DFT results

compound & system & functional & remark & proportion of the conduction-band-edge state localised in layer 1 from the bottom [%] & proportion of the conduction-band-edge state localised in layer 2 from the bottom [%] & proportion of the conduction-band-edge state localised in layer 3 from the bottom [%] & proportion of the conduction-band-edge state localised in layer 4 from the bottom [%] \\
\hline
a 4-layer stack of H-MoTe2 in AbA BcB CbC AcA stacking & sites lettered from the bottom, anions in capitals & r2SCAN+rVV10 & not checked against measurements & 16 & 34 & 34 & 16 \\